Computed values

* KLiZnO2 (110) in No. 12, 9.4 Å film: MACE-MPA-0 (machine-learned potential) E_surf 0.81 J/m^2
* CoAu2CuSn4 (11-20) in No. 156, 8.2 Å film: HSE (remark: doubtful: it includes the strain energy of another functional's geometry) E_surf 0.97 J/m^2
* Ca5Mg (11-20) in No. 187, 3.8 Å film: PET-OMAD-S (machine-learned potential) E_surf 0.50 J/m^2
* La5NS4 in I4/mmm, (110) surface, 5.7 Å film: PET-OMat-S (machine-learned potential) E_surf 0.50 J/m^2
* RhZn2Ga (010) in No. 11, 6.2 Å film: TM (remark: doubtful: it includes the strain energy of another functional's geometry) E_surf 1.65 J/m^2
* Ti2NbCN2 (100) in No. 107, 6.1 Å film: GGA-PBEsol E_surf 3.12 J/m^2
* MgCd4S3Se2 in R3m, (11-20) surface, 4.2 Å film: GGA-PBEsol E_surf 0.35 J/m^2
* Sc4RuZnGa2 (10-10) in No. 166, 6.7 Å film: GGA-PBEsol E_surf 1.71 J/m^2
* Zr4AuGaN2 (11-20) in No. 187, 8.1 Å film: GGA-PBEsol E_surf 1.92 J/m^2
* GaAl2AsSb2 (100) in No. 119, 4.2 Å film: HSE E_surf 0.51 J/m^2
* RuPdAs (110) in No. 216, 10.1 Å film: PET-MAD-S 1.6 (machine-learned potential) E_surf 1.59 J/m^2
* Sc4In2O (001) in No. 139, 22.6 Å film: GGA-PBEsol E_surf 0.79 J/m^2
* SrCF in C2/m, (010) surface, 10.2 Å film: r²SCAN+rVV10 E_surf 0.82 J/m^2
* Cr3CAs (110) in No. 63, 11.2 Å film: GGA-PBEsol (remark: not the ground state; doubtful) E_surf 2.12 J/m^2
* Sc5Ni4Zn (110) in No. 123, 8.9 Å film: r²SCAN E_surf 1.40 J/m^2
* Rb2NaP in P63/mmc, (10-10) surface, 9.1 Å film: sX-LDA (remark: doubtful: it includes the strain energy of another functional's geometry) E_surf 0.40 J/m^2
* Ni2AgCu5 (110) in No. 25, 6.2 Å film: r²SCAN+rVV10 (remark: doubtful: it includes the strain energy of another functional's geometry) E_surf 1.84 J/m^2
* La4Cu2O in I4/mmm, (100) surface, 9.8 Å film: HSE (remark: doubtful: it includes the strain energy of another functional's geometry) E_surf 0.87 J/m^2
* MgRh2Si (110) in No. 225, 6.3 Å film: HSE (remark: doubtful: it includes the strain energy of another functional's geometry) E_surf 1.56 J/m^2
* VRu3 in P63/mmc, (10-10) surface, 14.0 Å film: HISS (remark: doubtful: it includes the strain energy of another functional's geometry) E_surf 2.54 J/m^2
* YScGa (100) in No. 129, 6.4 Å film: HSEsol (remark: doubtful: it includes the strain energy of another functional's geometry) E_surf 1.34 J/m^2
* V3Ru4Zn (11-20) in No. 166, 8.4 Å film: PET-OMat-S (machine-learned potential) E_surf 2.35 J/m^2
* YSc5P6 (010) in No. 12, 11.3 Å film: PET-MAD-S 1.6 (machine-learned potential) E_surf 1.68 J/m^2
* CoSnF6 (10-10) in No. 148, 7.6 Å film: HSE12 (remark: doubtful: it includes the strain energy of another functional's geometry) E_surf 0.75 J/m^2
* WPt2 (001) in No. 63, 11.3 Å film: PET-OMat-S (machine-learned potential) E_surf 1.90 J/m^2
* Ir3Rh in Pm-3m, (111) surface, 4.4 Å film: r²SCAN+SOC (remark: doubtful: it includes the strain energy of another functional's geometry) E_surf 2.41 J/m^2
* Mg6PtGa2 (10-10) in No. 189, 13.4 Å film: BEEF-vdW (remark: doubtful: it includes the strain energy of another functional's geometry) E_surf 0.83 J/m^2
* Ba2H3I (11-20) in No. 164, 11.1 Å film: GGA-PBEsol E_surf 0.42 J/m^2
* Fe3Co5 (11-20) in No. 156, 3.7 Å film: GGA-PBEsol E_surf 2.82 J/m^2
* Zr4PtGa in I422, (100) surface, 6.7 Å film: r²SCAN E_surf 1.92 J/m^2
* Ti2NbC (110) in No. 12, 10.3 Å film: PET-OMat-S (machine-learned potential) E_surf 1.88 J/m^2
* AuIn2SnBi in P3m1, (11-20) surface, 4.5 Å film: SevenNet-l3i5 (machine-learned potential) (remark: doubtful) E_surf 0.28 J/m^2